Calculated properties

Q: What does HSE give for C_{B}-Be_{B} in h-boron nitride (P63/mmc) (at the measured lattice, charge -1, spin 1/2, about Cs symmetry, nucleus: B with 3 N at 1.40 to 1.48 Å, 2.54 Å from the atom with the most spin)?
A: The CQ(¹¹B) is 3.37 MHz, the EFG asymmetry parameter η is 0.35, the atomic spin population (Voronoi partitioning) is 0.039 electrons, the site-projected net spin of s character (PAW sphere) is 0.002 electrons and the spin-up minus spin-down p occupation in the atom's PAW sphere is 0.020 electrons.